Relaxed structures from a DFT study of the aqueous cleavage of the Ge-Ge bond of Ge(GeH3)(OH)2-GeH3 (a cluster model of germanium) by water; no further explicit waters

They can include metastable forms and fragments. Learned potentials proposed many of the starting structures.

The reactants' complex (3 Ge, 10 H and 3 O atoms, singlet), relaxed in B3LYP-D4 in a continuum of water:
16
pbc="F F F"
O 0.125 0.877 1.372
Ge 0.209 0.303 -0.377
O 1.96 -0.159 -0.634
Ge -0.156 2.195 -1.878
Ge -1.192 -1.699 -0.364
O 0.64 -1.223 3.098
H 0.6 1.711 1.512
H 2.177 -0.991 -0.182
H -0.01 1.724 -3.336
H 0.882 3.291 -1.575
H -1.576 2.743 -1.65
H -2.599 -1.34 0.145
H -0.555 -2.75 0.565
H -1.286 -2.262 -1.793
H 0.307 -1.976 2.585
H 0.475 -0.447 2.512

The products' complex (3 Ge, 10 H and 3 O atoms, singlet), relaxed in B3LYP-D4 in a continuum of water:
16
pbc="F F F"
O -0.292 -2.61 2.005
Ge -0.167 -1.193 0.903
O -0.856 0.026 2.042
Ge 2.031 -0.681 -0.033
Ge -0.929 2.249 -1.236
O -1.444 -1.556 -0.329
H 0.097 -3.411 1.619
H -0.725 0.93 1.715
H 2.645 0.455 0.797
H 2.883 -1.956 0.063
H 1.835 -0.259 -1.494
H -1.013 1.038 -2.183
H -2.292 2.466 -0.558
H 0.139 1.98 -0.162
H -1.366 -0.983 -1.109
H -0.546 3.504 -2.04

An intermediate (3 Ge, 10 H and 3 O atoms, singlet), relaxed in B3LYP-D4 in a continuum of water:
16
pbc="F F F"
O -0.482 1.58 0.616
Ge -0.27 0.37 -0.676
O -1.457 -0.945 -0.509
Ge 0.233 1.207 -2.914
Ge -0.404 -1.353 3.225
O 1.283 -0.631 0.012
H -0.567 1.139 1.494
H -1.514 -1.251 0.428
H -0.818 2.284 -3.191
H 1.656 1.764 -2.822
H 0.117 -0.006 -3.84
H 0.917 -1.493 2.276
H -1.397 -1.762 2.015
H -0.551 0.224 2.904
H 2.13 -0.145 0.027
H 1.124 -0.983 0.956
